Computed values

Bi(0001) on Sr2TiO4(001) / r²SCAN+rVV10 with HSE06 band edges / Ec − EF at the interface: 2.04 eV
P63/mmc Mg(0001) on I-42d CuAlTe2(110) / r²SCAN+rVV10 with HSE06 band edges (remark: this method failed a lab check: a barrier's change between two metals on one substrate) / Ec − EF at the interface: 1.16 eV / EF − Ev at the interface: 0.95 eV